First-principles data

Rb2KAg3P2 [R-3m] by DFT-HSE06 => computed lowest direct bandgap 2.02 eV, computed E_gap with SO coupling 1.99 eV